DFT results

When monoclinic VNbTe2Cl6O2F8 (Pm) is calculated with r²SCAN+rVV10, the total magnetic moment per atom is 0.00 μB/atom.
We ran HSE06, with r²SCAN's spin-orbit correction on orthorhombic ZnMgGe2As4 (P2221) and found that its theoretical bandgap of the photodiode absorber is 1.18 eV.